First-principles data

Task: estimate the r2SCAN result for YPd6Au6 (space group #71).
Answer: lightness (L*) 80, colour parameter a* 0.00, colour coordinate b* 6 and C* (CIELAB color) 7

Task: estimate the r2SCAN result for HgPdRh2O6 (space group #65).
Answer: volume-normalized absorption cross section of a small nanosphere in water (400–700 nm) 9.6 μm²/μm³ and volume-normalized absorption cross section of a small nanosphere in water (700–1350 nm) 8.6 μm²/μm³